Simulation summary

Formula, Symmetry, System, experimental value, Functional, Remark, Result
VTi2CN2, I4/mmm, "(001)-oriented surface, slab thickness = 12.7 Å", -, HISS, doubtful: it includes the strain energy of another functional's geometry, γ_surf 1.09 J/m2
NiCoGe, P-62m, "(10-10)-oriented surface, slab thickness = 11.4 Å", -, HSE06, -, magnetization M 0.55 μB/atom
InAu4Sr2Si3, P-4m2, "substitutional Pt on the Au site (Pt_Au) (site 1 of 3), doped with 12.5% platinum", -, SCAN, -, density of states N(E) averaged over approximately E_F ± 0.4 eV 0.375 states/eV per atom
Zn2TiO4 (zinc orthotitanate), P4322, "substitutional Cu on the Zn site (Cu_Zn) (6-fold site), 1-in-8 replacement", "undoped Zn2TiO4 (cubic inverse spinel, Fd-3m): optical gap 3.44 eV (direct Tauc plot, phase assigned within multiphase powder, diffuse reflectance Tauc plot)", DD-r2SCANH, -, calculated width of the largest electronic gap close to E_F 4.390 eV; calculated HOMO-LUMO energy gap ΔE_HL 4.390 eV; cell spin magnetic moment 1 μB; largest atomic spin magnetic moment 0.779 μB
RhPdZnGa, P4mm, "(110) surface, 12.9 Å film", -, HSE12, doubtful: it includes the strain energy of another functional's geometry, γ_surf 1.42 J/m2
Sc4SnC2Sb, P-6m2, -, -, LDA, -, density of states N(E) averaged over approximately E_F ± 0.4 eV 0.334 states/eV per atom
GdInO3 (gadolinium indate), P63cm, "substitutional Hf on the Gd site (Hf_Gd) (site 2 of 2), 1-in-6 replacement", -, r2SCAN, -, calculated width of the largest electronic gap close to E_F 2.135 eV; calculated HOMO-LUMO energy gap ΔE_HL 0.000 eV
FeCo4, R-3m, "(0001) surface, 4.0 Å film", -, PBEsol, -, γ_surf 2.94 J/m2
In2Ag2Au7, C2/m, "(110)-oriented surface, slab thickness = 12.4 Å", -, HISS, doubtful: it includes the strain energy of another functional's geometry, γ_surf 0.89 J/m2
NbBSe, R-3m, -, -, vdW-DF-C09, -, calculated energy gap 0.00 eV
CoSn2 (cobalt distannide), I4/mcm, "substitutional Ni on the Co site (Ni_Co), 1-in-8 replacement", -, HSE06, -, ΔE_sub -0.87 eV
paolovite (SnPd2), -, "substitutional Al on the Sn site (Al_Sn), 1-in-8 replacement", -, MS-B86bl, doubtful: it includes the strain energy of another functional's geometry, ΔE_sub -0.85 eV
Cr4SnSe8, F-43m, "neutral Sn-on-Cr antisite, 26-atom cell", -, HSE06, -, density of states N(E) averaged over approximately E_F ± 0.4 eV 0.100 states/eV per atom; spin polarization near the Fermi level -32.27 %; cell spin magnetic moment 20.16 μB; largest atomic spin magnetic moment 3.081 μB
Ba2Li2PSb, P-6m2, "(11-20)-oriented surface, slab thickness = 9.4 Å", -, PBEsol, -, ionization potential 2.99 eV
Mg3Y3IrZn2, P31m, "neutral Zn-on-Y antisite, 27-atom cell, from the pure elements", -, PBEsol, -, E_f 1.29 eV
NiPdP, P4/nmm, "(100)-oriented surface, slab thickness = 7.1 Å", -, HSE06, doubtful: it includes the strain energy of another functional's geometry, γ_surf 0.90 J/m2